As dangling-bond defect (backbonds to one As, one Ga and one In) with the dangling-bond As exchanged for S, near the interface of Al2O3 on As-terminated In0.5Ga0.5As(001), 1.3 Å deep in In0.5Ga0.5As, measured from interface 2, its As-terminated (001) bottom face adjoining Al2O3 by HISS (remark: one site in one model; shallow levels aren't counted) -> thermodynamically stable charge state for all Fermi levels in the In0.5Ga0.5As gap 0.00 e
As vacancy in the interfacial region of pseudomorphic In0.5Al0.5As on In0.5Ga0.5As(001), 5.1 Å into In0.5Al0.5As from interface 1, local environment 2 Al + 2 In by HISS (remark: one site in one model; shallow levels aren't counted) -> thermodynamically stable charge state for all Fermi levels in the In0.5Ga0.5As gap 1 e